DFT results

r²SCAN+U run on Fe1 Li1 O6 Tb2 [R-3] finished: mean Bader basin volume (Li) = 2.6 Å³, mean Bader basin volume (Tb) = 13.4 Å³, mean Bader basin volume (Fe) = 5.9 Å³, mean Bader basin volume (O) = 11.4 Å³
r²SCAN+U run on F6 Fe1 Ti1 [P-1] finished: mean spins with what they induce (Fe) = 4 μB
r²SCAN+rVV10 run on Br1 Cl2 Li1 Sr1 [P2_1/m] finished: mean Bader basin volume (Li) = 3.8 Å³, mean Bader basin volume (Sr) = 19.1 Å³, mean Bader basin volume (Br) = 41.3 Å³, mean Bader basin volume (Cl) = 33.9 Å³
r²SCAN run on Pd2 Y7 Zn1 [P4/mbm] finished: quadrupole coupling size (Zn) = 0.374 MHz, highest NQR line (Zn) = 0.112 MHz
r²SCAN run on LiCmOSe [P4/nmm] finished: sizes of spin moments (with spin-orbit coupling, Cm) = 6.17 μB
r²SCAN+rVV10 run on La6Sb3As2Te [C2/m] finished: shear modulus = 36.7 GPa, Young's modulus = 92.1 GPa, Poisson ratio = 0.26, density = 6.24 g/cm³, hydrostatic bulk modulus = 62.8 GPa, universal anisotropy index = 1.4
r²SCAN shifted to the HSE06 gap run on Li6OsO6 [R-3] finished: refractive index at long wavelengths = 2.47, electronic permittivity = 6.09, birefringence at long wavelengths = 0.647, birefringence at 589 nm = 2.262, onset of direct absorption at 1 per μm = 1.47 eV, calculated onset above band gap = 0.02 eV
r²SCAN run on CaSnO3 [Cmcm] finished: electrons per atom (filled shells, Sn 5s) = 0.7, band centre from the valence band top (filled shells, Sn 5s) = -5.93 eV, electrons per atom (filled shells, Sn 5p) = 0.9, band centre from the valence band top (filled shells, Sn 5p) = -3.30 eV, electrons per atom (filled shells, O 2p) = 5.1, band centre from the valence band top (filled shells, O 2p) = -1.68 eV
r²SCAN run on Sc6P3TeS2 [C2/m] (remark: metallic, and in good metals electrons carry most of the heat) finished: bulk over shear modulus = 1.45, longitudinal sound speed = 6.75 km/s, transverse sound speed = 4.05 km/s, mean sound speed = 4.48 km/s, Debye temperature = 494 K, minimum lattice thermal conductivity = 1.1 W/(m K)
r²SCAN run on Ba2 Ca1 Mg1 [P4mm] finished: absorption of a small sphere in water (400 to 700 nm) = 45 μm²/μm³, absorption of a small sphere in water (700 to 1350 nm) = 7.7 μm²/μm³
r²SCAN run on Fe2 Zn1 [Cmcm] finished: bulk modulus = 149 GPa
r²SCAN+rVV10 run on RbCmS4 [P4/nbm] finished: sizes of spin moments (with spin-orbit coupling, Cm) = 6.56 μB
r²SCAN+U run on Bi1 Fe1 O3 [Pm] finished: electron effective mass = 0.41 electron masses
r²SCAN run on Ga8 Ir3 Tm3 [Immm] finished: resistivity times mean free path along worst axis = 35.1 ×10⁻¹⁶ Ω m²
r²SCAN+U run on K4UTa3O12 [Im-3m] finished: sizes of spin moments (with spin-orbit coupling, U) = 0.82 μB
r²SCAN+U run on Ce1 Cs1 I6 Na2 [R3] finished: mean Bader basin volume (Cs) = 42.0 Å³, mean Bader basin volume (Na) = 10.8 Å³, mean Bader basin volume (Ce) = 23.1 Å³, mean Bader basin volume (I) = 58.8 Å³